reaction Ru(Me-amd)2(CO)2* → Ru(CH3NC(CH3)NCH2)(Me-amd)(CO)2* + H* on Al/Ru-terminated RuAl(110), Me-amd: N,N'-dimethylacetamidinate by harmonic transition-state theory on rev-vdW-DF2 (remark: this method missed its lab check on barriers) => log10 k<sub>fwd</sub> (s⁻¹) at 200 °C 10.9, log10 k<sub>fwd</sub> (s⁻¹) at 300 °C 11.3, log10 k<sub>fwd</sub> (s⁻¹) at 400 °C 11.5, log10 k<sub>b</sub> (s⁻¹ per site, unit coverages) at 300 °C 2.4, log10 γ at 300 °C, γ = reaction probability per gas-surface collision 0.0
adsorbed Ru(acac)2(CO)<sub>2</sub> → adsorbed Ru(acac)(CO)<sub>2</sub> + adsorbed acac on Ru(0001) pre-covered by Al at 13.2 nm⁻², 1.59 nm² cell, acac: acetylacetonate by harmonic transition-state theory on r²SCAN+rVV10//rev-vdW-DF2 (remark: the same calculation in rev-vdW-DF2 missed its lab check on clean surfaces' barriers; the surface itself rearranges; the search may have missed a lower arrangement of the layer; may be too fast, as any rise to the separated fragments isn't counted) => log10 k<sub>fwd</sub> (s⁻¹) at 200 °C 1.2, log10 k<sub>fwd</sub> (s⁻¹) at 300 °C 3.3, log10 k<sub>fwd</sub> (s⁻¹) at 400 °C 4.8, log10 γ at 300 °C, γ = reaction probability per gas-surface collision 0.0
reaction cyclo[CCHCHCHCH]* → CHCHCHCHC* on Si/Ti-terminated C54-TiSi2(131) (axes a < b < c) by harmonic transition-state theory on r²SCAN+rVV10//rev-vdW-DF2 (remark: the same calculation in rev-vdW-DF2 missed its lab check on barriers) => log10 k<sub>fwd</sub> (s⁻¹) at 200 °C -4.2, log10 k<sub>fwd</sub> (s⁻¹) at 300 °C -1.1, log10 k<sub>fwd</sub> (s⁻¹) at 400 °C 1.1, log10 of the reverse rate constant in s⁻¹ at 300 °C 2.1
MoCl<sub>5</sub>* + H* → MoCl<sub>4</sub>* + HCl* on Mo(321) predosed to 10.8 H per nm², surface cell area 1.11 nm² by harmonic transition-state theory on RPBE//rev-vdW-DF2 (remark: it may split as it lands; the barrier may be far too high, as the path may not begin at the reactant's lowest pose; the layer rearranges into a higher form than its reference, and a lower one may exist; the path's real top is probably higher; only an estimate, as no saddle converged; may be too fast, as any rise to the separated fragments isn't counted) => log10 of the forward reaction rate per site in s⁻¹ at unit coverages and 200 °C -3.1, log10 of the forward reaction rate per site in s⁻¹ at unit coverages and 300 °C 0.3, log10 of the forward reaction rate per site in s⁻¹ at unit coverages and 400 °C 2.7
surface reaction Ir(CH<sub>2</sub>CHCH<sub>2</sub>)<sub>3</sub>_ads → Ir(CH<sub>2</sub>CHCH<sub>2</sub>)<sub>2</sub>(CH<sub>2</sub>CCH<sub>2</sub>)_ads + H_ads on Ir(211) with 7.7 × 10¹⁴ cm⁻² of preadsorbed O, surface cell area 1.82 nm² by harmonic transition-state theory on optB88-vdW//rev-vdW-DF2 (remark: the same calculation in rev-vdW-DF2 missed its lab check on clean surfaces' barriers; may be too fast, as any rise to the separated fragments isn't counted) => log10 k<sub>fwd</sub> (s⁻¹) at 200 °C -3.9, log10 k<sub>fwd</sub> (s⁻¹) at 300 °C -1.2, log10 k<sub>fwd</sub> (s⁻¹) at 400 °C 0.7, log10 γ (reaction probability per gas-phase collision with the surface, no blocking by the layer, 300 °C) -0.6
dissociation of adsorbed cyclo[C(CH<sub>3</sub>)(SiI<sub>2</sub>)CHCHCHCH] into adsorbed MeCp and adsorbed SiI<sub>2</sub> on Si-terminated HfSi(210), with axes b < c < a by harmonic transition-state theory on r²SCAN+rVV10//rev-vdW-DF2 (remark: the same calculation in rev-vdW-DF2 missed its lab check on barriers) => log10 k<sub>fwd</sub> (s⁻¹) at 200 °C 2.7, log10 k<sub>fwd</sub> (s⁻¹) at 300 °C 4.6, log10 k<sub>fwd</sub> (s⁻¹) at 400 °C 5.9, log10 k<sub>b</sub> (s⁻¹ per site, unit coverages) at 300 °C -0.9
dissociation of adsorbed Ni(PF<sub>3</sub>)<sub>3</sub> into adsorbed Ni(PF<sub>3</sub>)<sub>2</sub> and PF<sub>3</sub> on the Al-terminated NiAl(100) surface by harmonic transition-state theory on rev-vdW-DF2 (remark: this method missed its lab check on barriers; only an estimate, as no saddle converged) => log10 k<sub>fwd</sub> (s⁻¹) at 200 °C 7.0, log10 k<sub>fwd</sub> (s⁻¹) at 300 °C 8.2, log10 k<sub>fwd</sub> (s⁻¹) at 400 °C 9.1, log10 k<sub>b</sub> (s⁻¹ per site, unit coverages) at 300 °C -12.9
bond scission of adsorbed PF<sub>2</sub>O that gives PFO* and F* on cobalt (0001) by harmonic transition-state theory on optB88-vdW//rev-vdW-DF2 (remark: the same calculation in rev-vdW-DF2 missed its lab check on barriers) => log10 k<sub>fwd</sub> (s⁻¹) at 200 °C 3.4, log10 k<sub>fwd</sub> (s⁻¹) at 300 °C 5.2, log10 k<sub>fwd</sub> (s⁻¹) at 400 °C 6.4, log10 k<sub>b</sub> (s⁻¹ per site, unit coverages) at 300 °C 7.4
reaction Rh(hfac)(CO)<sub>2</sub>* → Rh(hfac)(CO)* + CO* on Rh(111) precovered with 23.5 B per nm², 1.57 nm² cell, hfac: hexafluoroacetylacetonate by harmonic transition-state theory on r²SCAN+rVV10//rev-vdW-DF2 (remark: the same calculation in rev-vdW-DF2 missed its lab check on clean surfaces' barriers; the surface itself rearranges; the layer has a lower arrangement that the search missed; the barrier may be too high, as the path starts above the reactants' lowest state; the search may have missed a lower arrangement of the layer; the slab's lower magnetic state isn't used; may be too fast, as any rise to the separated fragments isn't counted) => log10 k<sub>fwd</sub> (s⁻¹) at 200 °C 6.2, log10 k<sub>fwd</sub> (s⁻¹) at 300 °C 7.3, log10 k<sub>fwd</sub> (s⁻¹) at 400 °C 8.0
reaction SiH3CH3* → CH3* + SiH3* on Si-terminated PtSi(011) (axes b < a < c) precovered with 15.8 Si per nm², surface cell area 1.58 nm² by harmonic transition-state theory on RPBE//rev-vdW-DF2 (remark: the search may have missed a lower arrangement of the layer; the reactant is unbound in this method, so this means little) => log10 k<sub>fwd</sub> (s⁻¹) at 200 °C -8.7, log10 k<sub>fwd</sub> (s⁻¹) at 300 °C -5.1, log10 k<sub>fwd</sub> (s⁻¹) at 400 °C -2.6
elementary step CH<sub>3</sub>CCHC(CH<sub>3</sub>)O* → CH<sub>3</sub>C(O)CHCCH<sub>2</sub>* + H* on the Al/Cu-terminated η2-CuAl(001) surface, with cell axes ordered b < c < a by harmonic transition-state theory on rev-vdW-DF2 (remark: this method missed its lab check on barriers) => log10 k<sub>fwd</sub> (s⁻¹) at 200 °C 7.4, log10 k<sub>fwd</sub> (s⁻¹) at 300 °C 8.4, log10 k<sub>fwd</sub> (s⁻¹) at 400 °C 9.1, log10 k<sub>b</sub> (s⁻¹ per site, unit coverages) at 300 °C 7.9
reaction Ni(acac)2* + H* → Ni(acac)* + Hacac* on Al-terminated Ni2Al3(10-11), Hacac: acetylacetone (enol), acac: acetylacetonate by harmonic transition-state theory on optB88-vdW//rev-vdW-DF2 (remark: the same calculation in rev-vdW-DF2 missed its lab check on barriers; a much lower path may exist; only an estimate, as no saddle converged) => log10 of the forward reaction rate per site in s⁻¹ at unit coverages and 200 °C -21.4, log10 of the forward reaction rate per site in s⁻¹ at unit coverages and 300 °C -15.4, log10 of the forward reaction rate per site in s⁻¹ at unit coverages and 400 °C -11.1, log10 k<sub>b</sub> (s⁻¹ per site, unit coverages) at 300 °C -17.3
the reaction SiF2* → SiF* + F* on Si-terminated ZrSi2(021) (axes c < a < b) by harmonic transition-state theory on RPBE//rev-vdW-DF2 (remark: the barrier may be too low, as DFT didn't follow the whole path) => log10 k<sub>fwd</sub> (s⁻¹) at 200 °C 4.9, log10 k<sub>fwd</sub> (s⁻¹) at 300 °C 6.3, log10 k<sub>fwd</sub> (s⁻¹) at 400 °C 7.2, log10 k<sub>b</sub> (s⁻¹ per site, unit coverages) at 300 °C 5.0, log10 γ at 300 °C, γ = reaction probability per gas-surface collision 0.0
Co(CO)<sub>3</sub>(NO)* dissociation to Co(CO)<sub>3</sub>* and NO* on the Si-terminated CoSi<sub>2</sub>(111) surface at a precoverage of 8.1 Cl nm⁻², surface cell area 1.12 nm² by harmonic transition-state theory on RPBE//rev-vdW-DF2 (remark: the surface itself rearranges; only an estimate, as no saddle converged; may be too fast, as any rise to the separated fragments isn't counted; the reactant is unbound in this method, so this means little) => log10 k<sub>fwd</sub> (s⁻¹) at 200 °C -16.6, log10 k<sub>fwd</sub> (s⁻¹) at 300 °C -11.3, log10 k<sub>fwd</sub> (s⁻¹) at 400 °C -7.6
dissociation of adsorbed SiHF into adsorbed SiF and H on Ni/Si-terminated NiSi(010) (b < a < c setting) by harmonic transition-state theory on RPBE//rev-vdW-DF2 => log10 k<sub>fwd</sub> (s⁻¹) at 200 °C 10.3, log10 k<sub>fwd</sub> (s⁻¹) at 300 °C 10.8, log10 k<sub>fwd</sub> (s⁻¹) at 400 °C 11.3, log10 k<sub>b</sub> (s⁻¹ per site, unit coverages) at 300 °C 7.8
HF* dissociation to F* and H* on the Pt(111) surface by harmonic transition-state theory on r²SCAN+rVV10//rev-vdW-DF2 (remark: the same calculation in rev-vdW-DF2 missed its lab check on barriers) => log10 k<sub>fwd</sub> (s⁻¹) at 200 °C 4.3, log10 k<sub>fwd</sub> (s⁻¹) at 300 °C 5.4, log10 k<sub>fwd</sub> (s⁻¹) at 400 °C 6.1, log10 k<sub>b</sub> (s⁻¹ per site, unit coverages) at 300 °C 9.3, log10 γ at 300 °C, γ = reaction probability per gas-surface collision -5.6